Simulation summary

- Al3Au2Ti3 (space group Pmmm): r2SCAN mean Bader atomic volume of titanium 11.6 Å^3, mean Bader atomic volume of gold 27.4 Å^3, mean Bader atomic volume of aluminum 13.0 Å^3
- AlNi4 (space group I4/m): r2SCAN mean Bader atomic volume of nickel 12.4 Å^3, mean Bader atomic volume of aluminum 5.0 Å^3
- InPdTi4 (space group P4/mmm): r2SCAN mean Bader atomic volume of titanium 14.2 Å^3, mean Bader atomic volume of palladium 22.0 Å^3, mean Bader atomic volume of indium 24.6 Å^3
- InZn4Au3Ba2 (space group P-4m2): r2SCAN mean Bader atomic volume of barium 26.3 Å^3, mean Bader atomic volume of gold 28.5 Å^3, mean Bader atomic volume of zinc 17.3 Å^3, mean Bader atomic volume of indium 24.7 Å^3
- Ti4Cr2O11 (space group P-1): r²SCAN+U mean Bader atomic volume of chromium 7.7 Å^3, mean Bader atomic volume of titanium 6.8 Å^3, mean Bader atomic volume of oxygen 12.1 Å^3
- ZrK2I2Br4 (space group C2/m): r²SCAN+rVV10 mean Bader atomic volume of potassium 23.4 Å^3, mean Bader atomic volume of zirconium 13.1 Å^3, mean Bader atomic volume of iodine 49.2 Å^3, mean Bader atomic volume of bromine 39.6 Å^3
- BaRhAsF (space group P4/nmm): r2SCAN mean Bader atomic volume of barium 24.6 Å^3, mean Bader atomic volume of rhodium 19.0 Å^3, mean Bader atomic volume of arsenic 24.1 Å^3, mean Bader atomic volume of fluorine 14.9 Å^3
- Ga2InBa8 (space group C2/m): r2SCAN mean Bader atomic volume of barium 38.7 Å^3, mean Bader atomic volume of indium 68.8 Å^3, mean Bader atomic volume of gallium 56.7 Å^3